substitutional Zr at the Al site 2.1 Å below the Al/Ni-terminated NiAl(110) surface was studied in rev-vdW-DF2 (remark: this method missed its lab check on pure metals), where its substitution energy of Zr for Al relative to bulk Zr and bulk Al equals 0.73 eV and its segregation energy relative to the equivalent site 4.2 Å below the surface (negative if this site is favored) equals -0.27 eV.

Within HSE06, a complex of Cu at an interstitial site and a Sn dopant on a Si site in low quartz (SiO2) (charge 0, spin 1/2, about C1 symmetry, nucleus: O with 1 Si at 1.60 Å and 1 Sn at 1.96 Å, 1.96 Å from the atom with the most spin) (remark: this charge is never the stable one) is found to have a ¹⁷O HFC principal value A_ii (lowest in magnitude) of -56.2 MHz, a principal component of A(¹⁷O) with the second-largest magnitude of -56.5 MHz, a ¹⁷O principal hyperfine coupling constant (largest in magnitude) of -108 MHz and a core-polarization contribution to the ¹⁷O isotropic hyperfine coupling constant of 13.2 MHz.

Within HISS, an O3≡Si• dangling bond near the SiO2/Si0.75Ge0.25(110) interface, with the Si0.75Ge0.25 pseudomorphically strained to Si (4.3 Å into the amorphous SiO2 from interface 2, total charge 0, reaction: Si• + H2S → Si-SH + H) (remark: one path at one site in one model; the bonds that change differ from those named; only one step of a longer route, starting from an intermediate; not checked against measurements) is found to have an E_TS relative to neutral DB + H2S(g) of 0.96 eV and an energy of the reaction-path end point relative to the neutral dangling bond and H2S at infinite separation of 0.36 eV.

A complex of a La dopant on a Zr site and a F dopant on an O site in monoclinic ZrO2 (charge +1, spin 1/2, on the O site with 3 Zr at a mean 2.09 Å, about C1 symmetry, nucleus: Zr with 7 O at 2.03 to 2.47 Å, 2.06 Å from the atom with the most spin) was studied in r2SCAN on HSE06 geometries (remark: a lower, rearranged state exists), where its ⁹¹Zr quadrupole coupling constant C_Q equals 29.2 MHz and its local spin population from Voronoi analysis equals -0.014 electrons.

CHCOH adsorbed on the Ir(100) surface was studied in RPBE//rev-vdW-DF2 (remark: the same calculation in rev-vdW-DF2 missed its lab check on binding energies), where its harmonic ΔG_ads at 200 °C, 10 Pa equals -2.09 eV, its harmonic ΔG_ads at 300 °C, 10 Pa equals -1.81 eV and its harmonic ΔG_ads at 400 °C, 10 Pa equals -1.53 eV.

A vanadium dopant on an Y site in cubic Y2O3 (Ia-3) (minimum-energy configuration at every charge state) was studied in HSE06 (remark: the supercell may bias an open shell's anisotropy; not checked against measurements), where its P_min (q = -1, E_F at VBM), lowest principal value of the elastic dipole tensor P_ij (P > 0 for expansion) equals -5.4 eV, its elastic dipole tensor, middle principal component, q = -1, E_F at VBM, positive if the defect expands the lattice equals -5.4 eV and its largest principal elastic dipole component, q = -1, Fermi level referenced to and set at the VBM (positive sign for lattice dilation) equals -2.4 eV.

Within r2SCAN, N migration by the interstitial mechanism in Re (P63/mmc) (at the highest saddle for diffusion in three dimensions, N next to 4 Re) is found to have a QTAIM atomic charge q(N) of -1.26 e and a Bader atomic volume of nitrogen of 7.8 Å3.

orthorhombic antipolar Hf0.25Zr0.75O2 (space group No. 61, Pbca) containing titanium on 3.12% of its cation sites (fully relaxed, single Zr24Hf7TiO64 SQS) was studied in r2SCAN (remark: not checked against measurements), where its relative energy with respect to the ferroelectric Pca2_1 phase equals -9.2 meV per formula unit.

Within LAK on r2SCAN geometries, a Ga atom (bonded to 4 O and 1 H; to 5 O without the defect; 1.92 Å from the defect) at an O vacancy holding two H (charge 0; as two H on metals; the missing O was bonded to 2 In and 2 Ga; nearest metals Ga at 2.2 Å, Ga at 2.2 Å, In at 2.3 Å, In at 2.8 Å and In at 3.4 Å) in In-Ga-O in the amorphous phase (In:Ga at. ratio 1:1) (remark: such values missed their lab check; a learned potential made the glass) is found to have a nuclear quadrupole coupling constant C_Q of ⁷¹Ga of 16.9 MHz.

the dangling orbital on indium coordinated by two As and one O in the vicinity of the interface that Al2O3 forms with the In-terminated (001) surface of InAs (0.7 Å into the InAs from interface 2, the lower cation-terminated (001) face of InAs against Al2O3, total charge 0, reaction: In• + H2O → In-OH + H) was studied in r2SCAN (remark: one path at one site in one model; the released atom ends up bonded, not free; the products have a lower arrangement; not checked against measurements), where its energy of the transition state relative to the final state equals 0.08 eV.

Within rev-vdW-DF2, the reaction Ni(cyclo[C(CHCH3)CHCHCHCH])* → Ni* + cyclo[C(CHCH3)CHCHCHCH]* on Ni-terminated δ-Ni2Si(100) (axes b < a < c) precovered with 15.3 Si per nm² (cell cross-section 1.05 nm^2) (remark: the saddle has no imaginary mode on a rigid slab; DFT didn't follow the whole path; the saddle is mainly another motion than the bond's breaking) is found to have a Ni-C bond length in the transition state (breaking bond) of 2.10 angstrom, a q_Bader(ads) at the TS of -1.26 e and a zero-point energy contribution to the forward activation barrier of -0.04 eV.

a Ge3≡Ge• dangling bond near the GeO2/Ge(001) interface (1.5 Å into the Ge from interface 2, total charge 0, reaction: Ge-H + H′2 → Ge-H′ + HH′) was studied in r2SCAN + transition-state theory with a kT/h prefactor (remark: one path at one site in one model; not checked against measurements), where its log10 of the zero-point-energy-corrected forward reaction frequency in Hz (s⁻¹) at 125 °C equals -10.2, its log10 of the zero-point-energy-corrected forward reaction frequency in Hz (s⁻¹) at 400 °C equals -0.5, its log10 k_r (s⁻¹, ZPE-corrected, T = 125 °C) equals -10.1 and its log10 k_r (s⁻¹, ZPE-corrected, T = 400 °C) equals -0.5.